Zn2NBr [Pnma], +2.4% biaxial strain in the (100) plane by GGA-PBE → mean electron mass 0.21 m_e
monoclinic Sc₃YGa₂N₆ [Cm, no. 8], fixed Sc₃YAl₂N₆ cell by GGA-PBEsol → mean electron mass 0.30 m_e